{"compound": "Se vacancy with added H near the interface of amorphous HfO2 on monolayer WSe2", "system": "1.6 Å into the monolayer WSe2 from interface 1", "method": "TASK", "remark": "one site in one model; the same calculation in HSE06 missed its lab check", "thermodynamic charge transition level ε(0/-1) relative to the valence band maximum of monolayer WSe2 [eV]": 1.10}